Calculated properties

compound & space group & case & theory & remark & overall reaction energy per atom removed [eV] \\
\hline
fluorinated anatase TiO2(101), with 10.3 F per nm² & - & reaction Ti* + 4 F* + 3 CH4(g) → Ti vacancy + TiF(CH3)3(g) + 3 HF(g) at a top Ti atom (originally bonded to 4 O and 2 F), 1.16 nm² cell & ωB97M-V//r2SCAN+rVV10 & r2SCAN+rVV10 missed its lab check on which materials etch & 10.08 \\
bulk ZnF2 & P42/mnm & etch reaction ZnF2(s) + CH4(g) → ZnF(CH3)(g) + HF(g) & RPBE//r2SCAN+rVV10 & only r2SCAN+rVV10 has a lab check's verdict & 1.84 \\
CoCl2(10-14) & - & reaction Co* + 2 Cl* + 2 Hacac(g) → Co vacancy + Co(acac)2(g) + 2 HCl(g) at a top Co atom (originally bonded to 5 Cl), 1.49 nm² cell & ωB97M-V//r2SCAN+rVV10 & r2SCAN+rVV10 missed its lab check on which materials etch; another spin state is close in energy & 2.56 \\
am-HfO₂ with 6.7 F per nm² of surface & - & reaction Hf* + 4 F* + 4 Sn(acac)2(g) → Hf vacancy + Hf(acac)4(g) + 4 SnF(acac)(g) at a top Hf atom (originally bonded to 5 F and 1 O), simulation cell with a 1.19 nm² cross-section parallel to the surface & RPBE//r2SCAN+rVV10 & r2SCAN+rVV10 missed its lab check on which materials etch; one patch of a glass that a learned potential made; the surface is metastable, as it has a lower form & 1.14 \\
fivefold site of GaF₃(011̄2) & - & reaction Ga* + 3 F* + CH4(g) → Ga vacancy + GaF2(CH3)(g) + HF(g) at a top Ga atom (originally bonded to 5 F), simulation cell with a 2.01 nm² cross-section parallel to the surface & HSE06-D3(BJ)//r2SCAN+rVV10 & r2SCAN+rVV10 missed its lab check on which materials etch & 4.69 \\
fluorinated m-ZrO₂(1̄11) with 18.0 F/nm² & - & reaction Zr* + 4 F* + 2 H(Me2amd)(g) → Zr vacancy + ZrF2(Me2amd)2(g) + 2 HF(g) (Me2amd = N,N'-dimethylacetamidinate) at a top Zr atom (originally bonded to already come out onto the surface, 6.4 Å from its site, and has 6 F), reconstructed surface, 1.33 nm² cell & r2SCAN+rVV10 & this method missed its lab check on which materials etch; the surface has many rebuilt forms, and lower ones may exist; the surface is metastable, as it has a lower form & 3.36 \\
fluorinated α-phase Al₂O₃(0001) with 10.2 F per square nanometre & - & reaction Al* + 3 F* + Zn(C2H5)2(g) → Al vacancy + AlF2(C2H5)(g) + ZnF(C2H5)(g) at a top Al atom (originally bonded to 3 F and 3 O), reconstructed surface, 1.37 nm² cell & ωB97M-V//r2SCAN+rVV10 & r2SCAN+rVV10 missed its lab check on which materials etch; the starting site has a lower form; the surface has many rebuilt forms, and lower ones may exist & 5.11 \\
bixbyite-structure In₂O₃(111) fluorinated to 3.4 F per nm² & - & reaction In* + 3 F* + 2 CH4(g) → In vacancy + InF(CH3)2(g) + 2 HF(g) at a top In atom (originally bonded to 3 O and 3 F), simulation cell with a 1.78 nm² cross-section parallel to the surface & ωB97M-V//r2SCAN+rVV10 & r2SCAN+rVV10 missed its lab check on which materials etch & 7.87 \\
NiCl₂ bulk & R-3m & etch reaction NiCl2(s) + CF3COOH(g) → NiCl(CF3COO)(g) + HCl(g) & rev-vdW-DF2//r2SCAN+rVV10 & only r2SCAN+rVV10 has a lab check's verdict & 2.48 \\
ScF₃ bulk & Pm-3m & etch reaction ScF3(s) + HNMe2(g) → ScF2(NMe2)(g) + HF(g) & rev-vdW-DF2//r2SCAN+rVV10 & only r2SCAN+rVV10 has a lab check's verdict & 4.43 \\
(100) facet of HfF₄ & - & reaction Hf* + 4 F* + 4 Zn(C2H5)2(g) → Hf vacancy + Hf(C2H5)4(g) + 4 ZnF(C2H5)(g) at a top Hf atom (originally bonded to 6 F), simulation cell with a 1.52 nm² cross-section parallel to the surface & RPBE//r2SCAN+rVV10 & r2SCAN+rVV10 missed its lab check on which materials etch & 5.82 \\
(0001) facet of LaF₃ & - & reaction La* + 3 F* + H(Me2amd)(g) → La vacancy + LaF2(Me2amd)(g) + HF(g) (Me2amd = N,N'-dimethylacetamidinate) at a top La atom (originally bonded to 9 F), simulation cell with a 1.33 nm² cross-section parallel to the surface & HSE06-D3(BJ)//r2SCAN+rVV10 & r2SCAN+rVV10 missed its lab check on which materials etch & 6.17 \\
(101̄0) facet of LaCl₃ & - & reaction La* + 3 Cl* + 3 H2(g) → La vacancy + LaH3(g) + 3 HCl(g) at a top La atom (originally bonded to 8 Cl), simulation cell with a 1.96 nm² cross-section parallel to the surface & RPBE//r2SCAN+rVV10 & r2SCAN+rVV10 missed its lab check on which materials etch & 9.25 \\
fluorinated β-Ga2O3(010), with 11.6 F per nm² & - & reaction Ga* + 3 F* + 2 H(Me2amd)(g) → Ga vacancy + GaF(Me2amd)2(g) + 2 HF(g) (Me2amd = N,N'-dimethylacetamidinate) at a top Ga atom (originally bonded to 3 F and 2 O), 1.37 nm² cell & HSE06-D3(BJ)//r2SCAN+rVV10 & r2SCAN+rVV10 missed its lab check on which materials etch; the surface is metastable, as it has a lower form & 3.81 \\
AlF₃ (amorphous) & - & reaction Al* + 3 F* + 3 HNMe2(g) → Al vacancy + Al(NMe2)3(g) + 3 HF(g) at a top Al atom (originally bonded to 5 F), simulation cell with a 1.39 nm² cross-section parallel to the surface & ωB97M-V//r2SCAN+rVV10 & r2SCAN+rVV10 missed its lab check on which materials etch; one site of one small amorphous model & 7.28 \\
(001) facet of SnF₄ & - & reaction Sn* + 4 F* + HCl(g) → Sn vacancy + SnF3Cl(g) + HF(g) at a top Sn atom (originally bonded to 6 F), simulation cell with a 1.65 nm² cross-section parallel to the surface & RPBE//r2SCAN+rVV10 & r2SCAN+rVV10 missed its lab check on which materials etch & 1.08 \\
bulk InF3 & R-3c & etch reaction InF3(s) + 3 HCOOH(g) → In(HCOO)3(g) + 3 HF(g) & rev-vdW-DF2//r2SCAN+rVV10 & only r2SCAN+rVV10 has a lab check's verdict & 1.65 \\
β-ZrF₄ (100) facet & - & reaction Zr* + 4 F* + 4 NH3(g) → Zr vacancy + Zr(NH2)4(g) + 4 HF(g) at a top Zr atom (originally bonded to 6 F), simulation cell with a 1.54 nm² cross-section parallel to the surface & r2SCAN+rVV10 & this method missed its lab check on which materials etch & 8.74 \\
HfF₄(100) carrying one additional HfF₄ formula unit & - & reaction Hf* + 4 F* + SiH4(g) → HfHF3(g) + SiH3F(g) at the added Hf atom (originally bonded to 6 F), simulation cell with a 1.52 nm² cross-section parallel to the surface & ωB97M-V//r2SCAN+rVV10 & r2SCAN+rVV10 missed its lab check on which materials etch & 3.06 \\
(110) surface of molybdenum with one adatom & - & reaction Mo* + 5 CO(g) → Mo(CO)5(g) at the added Mo atom (originally bonded to 4 Mo), simulation cell with a 1.75 nm² cross-section parallel to the surface & RPBE//r2SCAN+rVV10 & not checked against measurements & -3.82 \\
fluorinated wurtzite ZnO(10-10), with 11.9 F per nm² & - & reaction Zn* + 2 F* + Zn(C2H5)2(g) → Zn vacancy + 2 ZnF(C2H5)(g) at a top Zn atom (originally bonded to 4 F and 1 O), 1.34 nm² cell & rev-vdW-DF2//r2SCAN+rVV10 & r2SCAN+rVV10 missed its lab check on which materials etch; the surface is metastable, as it has a lower form & 1.58 \\
AlOF (amorphous) & - & reaction Al* + 3 F* + HCOOH(g) → Al vacancy + AlF2(HCOO)(g) + HF(g) at a top Al atom (originally bonded to 4 F and 2 O), reconstructed surface, 1.39 nm² cell & rev-vdW-DF2//r2SCAN+rVV10 & r2SCAN+rVV10 missed its lab check on which materials etch; one site of one small amorphous model & 4.41 \\
clean MgO(100) & - & reaction Mg* + 2 HCl(g) + TMEDA(g) → Mg vacancy holding 2 H + MgCl2(TMEDA)(g) (TMEDA = tetramethylethylenediamine) at a top Mg atom (originally bonded to 5 O), simulation cell with a 1.41 nm² cross-section parallel to the surface & r2SCAN+rVV10 & not checked against measurements & -1.34 \\
MgCl₂ bulk & R-3m & etch reaction MgCl2(s) + C2H6(g) → MgCl(C2H5)(g) + HCl(g) & r2SCAN+rVV10 & - & 5.13 \\